Computed values

When HfBa2O4 (I4/mmm) is calculated with DD-r²SCANH with spin-orbit coupling, the calculated band gap Eg is 5.80 eV.
When VLiO3 (R-3) (temperature: 900, bands: hse06, carriers: electrons, doping: 19) is calculated with r²SCAN's bands fitted to HSE06's (with spin-orbit coupling), the HSE06+SOC band gap of the bands used is 4.08 eV.
When the (111) surface of NaAgGa6 (P4/mmm) is calculated with r2SCAN meta-GGA, the work function φ is 3.93 eV.
We ran r2SCAN meta-GGA on Tl6Hg2Sb (P-62m) and found that its heat of formation is -0.02 eV atom⁻¹.
When SnTi3O8 (Immm) is calculated with r2SCAN meta-GGA, the density is 4.98 g/cc, the decomposition energy ΔEd (compound minus competing phases) is 37 meV per atom and the atomization energy per atom is 6.26 eV atom⁻¹.
We ran DFT (PBEsol) on the Ru2LaSi2 (105) surface (I4/mmm) and found that its surface energy per unit area is 1.75 J/m^2.
We ran Boltzmann equation in r²SCAN, with Te's mass set to 26.6 on Na2Te (Fm-3m) (temperature: 300, mass of: Te, mass: 26.6) and found that its relative coherence contribution to the lattice thermal conductivity at 300 K (BTE, r2SCAN, one element's mass changed) is 2.25 %, its four-phonon scattering fraction for heat-carrying modes at 300 K from the Boltzmann transport equation with r2SCAN and an altered atomic mass for one element is 16.4 %, its κ-weighted median phonon MFP at 300 K with mass substitution on one element (Boltzmann transport, r2SCAN meta-GGA) is 19.8 nm, its κph,a (300 K, r2SCAN BTE, modified mass for one atomic species) is 4.77 W m-1 K-1, its κl,b (300 K, BTE, r2SCAN, mass substitution on one element) is 4.77 W m-1 K-1 and its phonon thermal conductivity in the c direction at 300 K from the BTE with r2SCAN force constants and one element assigned a different mass is 4.77 W m-1 K-1.
We ran DD-r²SCANH on LiNbO3-type TiMgO3 (R3c) and found that its Eg^dir − Eg (DD-r2SCANH) is 0.20 eV.
We ran r²SCAN+rVV10 on In5Bi3 (I4/mcm) and found that its volume per atom is 28.3 Å³/atom.
We ran r2SCAN meta-GGA on RhLaP (I41md) and found that its heat of formation is -1.40 eV atom⁻¹.
We ran r²SCAN, from the optical spectrum on Al3BaSi (I4mm) and found that its free-carrier plasma energy is 4.29 eV.
When RhHf3O (Cmcm) is calculated with r2SCAN meta-GGA, the shear modulus G is 85 GPa and the elastic modulus is 222 GPa.
When HfS2Br2 (C2/m) is calculated with Boltzmann equation in r²SCAN+D4, the relative coherence contribution to the lattice thermal conductivity at 300 K (BTE, r2SCAN) is 2.52 %, the mean κ_lat at T = 300 K obtained by solving the phonon Boltzmann equation with r2SCAN force constants is 3.55 W m-1 K-1, the mean phonon Γ/ω (r2SCAN+vdW, 300 K) is 1.7 %, the r2SCAN BTE phonon thermal conductivity κph in the direction of poorest heat conduction at 300 K is 0.64 W m-1 K-1 and the κ_lat anisotropy (most conductive over least conductive direction) at T = 300 K in r2SCAN with a dispersion correction is 9.3.
When RuInCa2O6 (C2/m) is calculated with r2SCAN meta-GGA, the shear modulus G is 64 GPa and the elastic modulus is 169 GPa.
When ordered MgSe0.5S0.5 (Pna21) (temperature: 300) is calculated with r2SCAN meta-GGA, the lattice thermal conductivity along the most conductive direction at 300 K (BTE, r2SCAN) is 12.09 W m-1 K-1, the isotopically pure average lattice thermal conductivity at 300 K (r2SCAN, BTE) is 11.63 W m-1 K-1, the fractional four-phonon contribution to the inverse lifetime of heat-carrying phonons at 300 K from Boltzmann transport theory at the r2SCAN level is 9.3 %, the phonon MFP at 50% of cumulative κL at 300 K from the Boltzmann transport equation with r2SCAN is 103.8 nm, the BTE-calculated LTC along the a axis at 300 K using r2SCAN is 10.66 W m-1 K-1 and the lattice thermal conductivity along the b axis at 300 K (BTE, r2SCAN) is 10.56 W m-1 K-1.
When Mn3Tl2F8 (C2/m) is calculated with HSE06 with independent particles, the Abbe number νd calculated with HSE06 bands is 32.7, the independent-particle optical dielectric constant from the HSE06 band structure is 2.57 and the linear absorption coefficient at a wavelength of 193 nm from HSE06 hybrid-functional bands is 35.44 per μm.